Computed values

Within HSE06, a substitutional H impurity at the O site (site 1 of 2) in SiO₂ (space group P6₃22) (1 in 24) is found to have a calculated largest gap near EF of 4.024 eV, a calculated HOMO-LUMO gap of 2.343 eV, a cell spin magnetic moment of 1 μB and a max. atomic spin moment ms of 0.209 μB. Experiment gives undoped SiO2 (phase not stated) a band gap of 9.0 eV (indirect).